DFT results

HSE06 gives In3Ga3NPSb4 (Pmm2) a V/N of 26.6 A^3/atom. PET-OMat-S (machine-learned potential) predicts that Al2Ta4CN (P-3m1) has a V/N of 14.3 A^3/atom. SCAN+rVV10 gives ZrSr6O8 (Fm-3m) a V/N of 17.3 A^3/atom. HSE06 gives AlCoRuHf (F-43m) a V/N of 14.2 A^3/atom. optB88-vdW predicts that Al4Pd2Ir (Cmmm) has a V/N of 15.8 A^3/atom. PBEsol gives ordered Sr0.5Ca0.5SbN (Pm) a V/N of 21.8 A^3/atom. PET-MAD-S 1.6 (machine-learned potential) gives NbHf3CN3 (Immm) a V/N of 11.6 A^3/atom. PET-OMAD-S (machine-learned potential) gives Mo4Ta (I4/mmm) a V/N of 15.7 A^3/atom.